Computed values

strontium calcium cadmium selenide SrCaCd4Se6 (space group #5) | DFT (r2SCAN) | mean nearest-neighbour (NN) distance of calcium for a coordination number of 6 2.949 angstrom | mean nearest-neighbour (NN) distance of cadmium for a coordination number of 6 2.883 angstrom
CaTlI3 (space group P21/m) | r²SCAN+rVV10 | mean nearest-neighbour (NN) distance of calcium for a coordination number of 6 3.132 angstrom
strontium calcium magnesium selenide Sr3CaMg2Se6 (space group #5) | DFT (r2SCAN) | mean nearest-neighbour (NN) distance of calcium for a coordination number of 6 2.983 angstrom | mean nearest-neighbour (NN) distance of strontium for a coordination number of 6 3.064 angstrom